* LaLuY2O6 (space group Cm): MACE-MPA-0+D3(BJ) (machine-learned potential) Hill-averaged shear modulus GH 46.75 GPa, VRH Young's modulus 125.5 GPa, maximum zone-centre vibrational frequency of the computational cell 577.6 cm-1, Poisson's ratio from the Hill-averaged bulk and shear moduli 0.342, aggregate compressional wave velocity VP 5.280 km/s, vt (polycrystal) 2.587 km/s
* TaNb2AsP2 (space group Cm): WC (remark: doubtful: it includes the strain energy of another functional's geometry) formation energy per atom -0.93 eV atom⁻¹
* PtPdSe2S2 (space group P-1), neutral S-on-Se antisite (next to 2 Pd and 1 Se), 24-atom cell, from the pure elements: MACE-MPA-0 (machine-learned potential) (remark: doubtful: it includes the strain energy of another functional's geometry) E_f 0.02 eV
* SmMn2Si2 (samarium manganese silicide) (space group #139), Ge_Si center, 1 out of 10: GGA-PBEsol (remark: doubtful) density of states N(E) averaged over approximately EF ± 0.4 eV 1.767 states/eV per atom, spin polarisation of the electronic states near the Fermi level 57.75 %